Calculated properties

Task: estimate the PBEsol on HSE06 geometries result for Ni at the Zr position (NiZr) in monoclinic O2Zr (space group P21/c) (charge -1, spin 1/2, about C1 symmetry, nucleus: Zr with 7 O at 2.05 to 2.30 Å, 3.8 Å from the atom with the most spin) (remark: hardly checked against measurements for such a metal; the isotropic part lacks core polarization).
Answer: axial hyperfine parameter b of ⁹¹Zr (defined by A∥ = a + 2b) 0.25 MHz

Q: What does PBEsol on HSE06 geometries give for La on Hf's site next to W on Hf's site in HfZrO4 (space group Pc) (polar orthorhombic phase, Hf and Zr in alternate (001) planes, charge -1, spin 1, about C1 symmetry, nucleus: Zr with 7 O at 2.01 to 2.34 Å, 3.44 Å from the atom with the most spin) (remark: hardly checked against measurements for such a metal; the isotropic part lacks core polarization)?
A: The axial hyperfine parameter b of ⁹¹Zr (defined by A∥ = a + 2b) is -0.47 MHz.